Calculated properties

According to HSE06 + SOC, p-type carriers in HfNPZn (R3̄m) has a highest power factor over relaxation time (with a coefficient of at least 100 microvolt per K, 300 K) of 7.1 ×10¹⁰ W/(m K² s).